Computed values

Calculations on Cr3Si-type Nb3Rh with WC yield a density of states within about 0.2 eV of the Fermi level of 0.792 states/eV per atom. With hybrid DFT (HSE06), we obtain for monoclinic Cu2SnS3 (No. 9) (6 GPa) a computed smallest direct gap of 0.921 eV. Calculations on cubic MgHfIrIn (No. 216) with PBEsol+D3(BJ)-ATM (remark: doubtful) yield a mean electronic relative permittivity of 18.78 and a long-wavelength refractive index (mean over directions) of 4.334. Calculations on monoclinic Be2ZnCdSe4 (No. 6) with DFT (r2SCAN) yield a lowest optical phonon at the zone centre (negative if imaginary) of 50.93 cm⁻¹, a mean electronic relative permittivity of 6.073 and a long-wavelength refractive index (mean over directions) of 2.464. Calculations on HgMg3TeSe3 (R3m) with DFT (LDA) (remark: doubtful: it includes the strain energy of another functional's geometry) yield an energy of mixing from HgMg3Se4 and HgMg3Te4 in the P-43m structure of 11.96 meV/atom. Calculations on BaCaIn2AsP (C2/m) (on the lattice of BaCaAg2AsP) with optB86b-vdW yield a computed band gap of 0.0 eV. With DFT (LDA), we obtain for Rb4Au4Se2TeS (Imm2) a computed band gap of 1.5 eV. Calculations on trigonal MnHfN2 (No. 156) with SevenNet-0 (machine-learned potential) yield a shear modulus (Hill average) of 59.92 GPa, a Young's modulus (Hill average) of 160.9 GPa, an elastic constant C11 of 267.6 GPa, an elastic constant C12 of 125.8 GPa, an elastic constant C13 of 120.1 GPa and an elastic constant C33 of 264.4 GPa. With DFT (r2SCAN), we obtain for LaZn3Ge (I4mm) a computed band gap of 0.0 eV. Calculations on hexagonal Zr3Cu2AuAl3 (No. 189) with DFT (r2SCAN) yield an energy of formation of -0.5 eV/atom. Calculations on Hf2TaMoC4 (I4/mmm) with hybrid DFT (HSE06) yield a computed band gap of 0.0 eV. Calculations on tetragonal Mg2Zr2Zn (No. 139) with optB86b-vdW yield an energy of formation of -0.1 eV/atom.